Simulation summary

formula & symmetry & system & method & remark & vacuum work function [eV] \\
\hline
rhombohedral BaSrPtGe (barium strontium platinum germanide) & R3m & (11-20) surface, 4.4 Å film & r2SCAN+SOC & - & 2.7 \\
NiCuAl2 & R3m & (11-20) surface, 8.2 Å film & HSE06 hybrid DFT & - & 4.3 \\
FeRh5Pt4 & P4/mmm & (110) surface, 7.7 Å film & r2SCAN meta-GGA & not the ground state; doubtful & 5.2 \\
TaMoO4 & I41md & (100) surface, 3.4 Å film & DFT (PBEsol) & - & 5.5 \\
monoclinic RhCo4Pt3 intermetallic & C2/m & (010) surface, 4.0 Å film & WC & - & 4.7 \\
cubic Rh2CuAl intermetallic & Fm-3m & (110) surface, 8.3 Å film & DFT (PBEsol) & - & 5.0 \\
tetragonal Hf4CN & I4_1md & (100) surface, 3.8 Å film & HSE06 hybrid DFT & - & 3.8 \\
hexagonal YCu3Ga2 intermetallic & P6_3/mmc & (10-10) surface, 7.1 Å film & DFT-LDA & - & 4.2 \\